Ag<sub>3</sub>Sc<sub>2</sub>SnSe<sub>6</sub> (space group C2/m, No. 12) by r²SCAN → computed band gap with spin-orbit coupling 0.00 eV
SrPt<sub>2</sub>Zn<sub>3</sub> (space group P6/mmm, No. 191) by r²SCAN → nearest neighbours (Pt–Zn) 2.60 Å, nearest neighbours (Sr–Pt) 3.06 Å
Ca3Au3Si (space group C2/m) by r²SCAN → absorption of a small sphere in water (400 to 700 nm) 28 μm²/μm³, absorption of a small sphere in water (700 to 1350 nm) 6.7 μm²/μm³
CsAgThS<sub>3</sub> (space group Cmcm, No. 63) by r2SCAN+rVV10 → formation energy -1.66 eV per atom
PtAlO2 (space group P63/mmc) by r²SCAN → electrons per atom (filled shells, Pt 5d) 8.7, band centre from the Fermi level (filled shells, Pt 5d) -3.25 eV, electrons per atom (filled shells, Al 3p) 0.7, band centre from the Fermi level (filled shells, Al 3p) -7.21 eV, electrons per atom (filled shells, O 2p) 5.1, band centre from the Fermi level (filled shells, O 2p) -6.36 eV
Mo<sub>12</sub>Ga<sub>2</sub>AlSi (space group Pmmm, No. 47) by r²SCAN → mean interband ε2 from 800 to 2500 nm 48
AgPd<sub>3</sub>O<sub>6</sub> (space group Cmmm, No. 65) by r²SCAN → elastic constant (C11) 329 GPa, elastic constant (C12) 164 GPa, elastic constant (C13) 117 GPa, elastic constant (C22) 326 GPa, elastic constant (C23) 151 GPa, elastic constant (C33) 264 GPa
Sc<sub>5</sub>HfC<sub>4</sub> (space group C2/m, No. 12) by r²SCAN → bulk modulus 119 GPa
Li<sub>3</sub>UN<sub>3</sub> (space group Pm-3m, No. 221) by r²SCAN → mean Bader basin volume (Li) 3.6 Å³, mean Bader basin volume (U) 14.8 Å³, mean Bader basin volume (N) 19.1 Å³
ZrCuAgZn (space group F-43m, No. 216) by r²SCAN → wavelength (dip in reflectance) 570 nm, reflectance (dip in reflectance) 41 %
Na<sub>3</sub>ScCl<sub>6</sub> (space group P2<sub>1</sub>/c, No. 14) by HSE06 → computed least direct gap 5.66 eV, computed band gap with spin-orbit coupling 5.61 eV
Mg<sub>6</sub>Pd<sub>2</sub>In (space group Immm, No. 71) by r²SCAN → interband ε2 (3 eV) 6.0, interband ε2 (5 eV) 2.7